Calculated properties

r2SCAN on r2SCAN+rVV10 geometries predicts that a C atom (bonded to H, O and 2 C) of intact adsorbed iPrOH on dehydrated amorphous SiO2 with strained, exposed Si sites and 1.4 free OH/nm² (at a coverage of 0.69/nm²) (remark: one small patch, and a learned potential made the glass; the surface is metastable, as it has a lower form; at best metastable, as a reacted form is lower) has a Bader charge of C (ground state) of 0.37 e, a Bader charge of C (with the core hole, counting its charge) of -0.60 e and an adsorbate's gain of Bader electrons with the core hole (which overstates the charge transfer) of 0.11.
r2SCAN-D4//ωB97X-D3(BJ) gives gaseous WH3⁺ (quintet, rearranged, cation of: tungsten trihydride) (remark: a ground state's spin is unsure) an electronic energy of the triplet relative to the quintet of 0.21 eV.
RPBE//rev-vdW-DF2 gives MoF3_ads → MoF2_ads + F_ads on silicon-terminated Mo3Si(110) (remark: further bonds break past the saddle) an activation barrier from the adsorbed reactant of 0.00 eV.
RPBE ΔSCF on r2SCAN+rVV10 geometries gives an O atom (in C3H5O2; bonded to C, and to Ti of the surface; one of 2 alike) of reacted EtCOOH (split into C3H5O2 (on Ti) and H (on Ti)) on bare TiN(100) (coverage 0.86 per nm²) (remark: its lab check passed, but had no case like this; other products may be lower) a core-level O 1s binding energy (from the Fermi level, calibrated to one measured line) of 531.87 eV.
PBEsol (partly with r2SCAN force constants) + T-matrix and Boltzmann transport predicts that As on Ga's site in β-Ga2O3 (C2/m) (octahedral Ga site, neutral, 1e20 defects/cm³) (remark: the same calculation in r2SCAN missed its lab check) has a mean phonon-defect scattering rate from the force-constant change alone (1.5 THz) of 1.0 ns⁻¹, a mean phonon-defect scattering rate from the force-constant change alone (2 THz) of 4.6 ns⁻¹, a mean phonon-defect scattering rate from the force-constant change alone (3 THz) of 36 ns⁻¹, a mean phonon-defect scattering rate from the force-constant change alone (4 THz) of 48 ns⁻¹ and a mean phonon-defect scattering rate from the force-constant change alone (6 THz) of 39 ns⁻¹.
rev-vdW-DF2//r2SCAN+rVV10 predicts that the reaction [C5H7O2]* + WCl5 → Cl* + [C5H7O2]WCl4 at a full inhibitor layer of acetylacetone (enol) (bound by Hacac + NH2* → C5H7O2* + NH3; 3.4 per nm²) on a-Si3N4 surface bearing 4.3 NH2 groups and 4.3 NH groups per nm² (1.16 nm² surface unit cell) (remark: not checked against measurements; its edge-sharing tetrahedra may be unusually reactive; one patch of a glass that a learned potential made; the slab has a lower form) has a reaction energy (from the separated reactants to the adsorbed products) of 0.09 eV and a reaction energy (from the separated reactants to the separated products) of -0.99 eV.
ωB97M-V/SMD//B3LYP-D4 predicts that the cleavage of the Ge–O bond by HF in water for the GeF3-OSiH3 cluster model of oxidized SiGe (explicit solvation by 3 further H2O, 1 mol dm⁻³ etchant, by an associative mechanism) (remark: this method missed its lab check) has an electronic energy of the reactant complex relative to the separated reactants of -19.4 kJ/mol, an electronic energy of the first intermediate relative to the separated reactants (adduct) of -72.0 kJ/mol, an electronic energy of the second transition state relative to the separated reactants (Ge-F forms and H transfer) of -64.5 kJ/mol, an electronic energy of the second intermediate relative to the separated reactants (adduct) of -116.7 kJ/mol, an electronic energy of the third transition state relative to the separated reactants (H transfer) of -116.7 kJ/mol and an electronic energy of the third intermediate relative to the separated reactants (adduct) of -120.7 kJ/mol.
PBE0-D3(BJ) on r2SCAN+rVV10 geometries predicts that one Xe atom in FSG (SiOF) with 7 at.% F (modeled as Si36F8O68) (guest in the most stable position of one cell, its centre 3.61 Å from the nearest atom of the empty glass, nearest guest–host pair Xe–F at 3.64 Å) (remark: not checked against measurements; the glass is a bond-switching model) has a solution energy (from the free gas, negative if bound) of -0.43 eV.
r2SCAN+rVV10 gives SiHMe3 adsorbed on amorphous Al2O3 with 7.2 OH per nm² (adsorbed as the whole molecule, 0.90 per square nanometre) (remark: one small patch, and a learned potential made the glass; the surface is metastable, as it has a lower form) a net Bader charge on the adsorbate of 0.01 e and a vacuum level shift on adsorption of -0.15 eV.
binary-encounter-Bethe (BEB) theory on Hartree-Fock orbitals with an ωB97M-V threshold predicts that gaseous OsOCl4 (name: tetrachlorooxoosmium) (remark: not checked against measurements; its ionization threshold is unsure; Hartree-Fock's electronic state may differ from DFT's) has a total electron-impact ionization cross section at 100 eV of 16.4 Å², a total electron-impact ionization cross section at 200 eV of 13.2 Å², a total electron-impact ionization cross section at 500 eV of 7.80 Å² and a total electron-impact ionization cross section at 1000 eV of 4.74 Å².
r2SCAN+rVV10 predicts that wurtzite-structure AlN with 50% of its cation sites occupied by Sc (cell and ions relaxed to zero stress, single Al24Sc24N48 SQS cell) has a static permittivity perpendicular to c (at fixed strain) of 10.23 and a static permittivity along c (at fixed strain) of 18.17.
r2SCAN+rVV10//rev-vdW-DF2 predicts that the reaction NH2* + NH* → NH3* + N* on Mo/N-terminated β-Mo2N(001) (remark: the same calculation in rev-vdW-DF2 missed its lab check) has an activation barrier from the separately adsorbed reactants of 1.01 eV.
r2SCAN on HSE06 geometries gives F on O's site next to interstitial F in InGaZnO4 (P2/m) (Ga and Zn ordered in rows, charge +1, spin 1/2, on the O site with 2 Ga and 2 Zn at a mean 1.99 Å, about C1 symmetry, nucleus: In with 6 O at 2.16 to 2.23 Å, 5.15 Å from the atom with the most spin) a quadrupole coupling eQVzz/h of ¹¹⁵In of 179 MHz and a net spin on the atom (in its Voronoi cell) of -0.001 electrons.
r2SCAN ΔSCF on r2SCAN+rVV10 geometries predicts that a Cl atom (in Cl4W; bonded to W, and to 3 Mo of the surface) of the adsorbed product of the step WCl5 → WCl4* + Cl* on bare Mo(110) (coverage 0.89 per nm²) (remark: its lab check passed, but had no case like this; the product may have lower forms) has a core-level Cl 2p3/2 binding energy (from the Fermi level, calibrated to one measured line) of 199.51 eV.
r2SCAN+rVV10 gives an unsupported 5-cation-layer (111) slab cleaved from ferroelectric o-ZrO2 (Pca21) (polar axis c, with 1 × (O²⁻ added on the positive face and O²⁻ taken off on the negative face) per 46 Å² cell) (remark: not checked against measurements; includes the effect of the field from its faces' net charge) an excess stress per face along the cell's 7.17 Å edge (positive if tensile) of 5.55 N/m, an excess stress per face perpendicular to the cell's 7.17 Å edge (positive if tensile) of 2.36 N/m and a magnitude of the shear excess stress per face along the cell's 7.17 Å edge of 0.18 N/m.
PBEsol on r2SCAN+rVV10 geometries predicts that a free-standing (001) slab of nonpolar orthorhombic (Pbcn) HfO2 with 6 cation layers (indexing cell: 4.9 × 5.7 × 5.2 Å, adsorbates: none) (remark: not checked against measurements) has a surface energy (mean of both faces) of 1.67 J/m², an energy relative to the bulk monoclinic (P21/c) phase of 618.0 meV per cation, an energy of the crystal that it was cut from relative to the bulk monoclinic (P21/c) phase of 133.1 meV per cation and a magnitude of the difference between its faces' vacuum levels of 0.00 eV.